SrCaAg2Cu2Si4 (space group C222) by MACE-MPA-0 (machine-learned potential) → formation energy -0.3 eV per atom
ScTa₅ (space group P6̄2m, No. 189) by vdW-DF → formation energy 0.3 eV per atom
Hf3TiCN3 (space group P4mm) by DFT-PBEsol → formation energy -1.7 eV per atom
SrLaAgSn (space group F-43m) by DFT-r2SCAN → formation energy -0.6 eV per atom
Mn4SSeTe2 (space group R3m) by DFT-PBEsol → formation energy 0.0 eV per atom
IrCu₂ (space group Immm, No. 71) by DFT-HSE06 → formation energy 0.2 eV per atom
ordered Ta₀.₇₅Nb₀.₂₅W (space group Pmm2, No. 25) by WC (remark: doubtful: it includes the strain energy of another functional's geometry) → formation energy 0.1 eV per atom
CdZnSeTe (space group P3m1, No. 156) by LAK (remark: doubtful: it includes the strain energy of another functional's geometry) → formation energy -0.7 eV per atom
Ru₄PtAl₅ (space group P4/mmm, No. 123) by r2SCAN-L → formation energy -0.8 eV per atom
AgIrCuAl₃ (space group P2/m, No. 10) by DFT-HSE06 (remark: doubtful: it includes the strain energy of another functional's geometry) → formation energy -0.3 eV per atom
CdNSe₂S (space group P1̄, No. 2) by HSE06+D3(BJ) → formation energy 0.2 eV per atom
Sn₄SiGe₃Se₁₂ (space group P1, No. 1) by DFT (LDA) (remark: doubtful: it includes the strain energy of another functional's geometry) → formation energy -0.3 eV per atom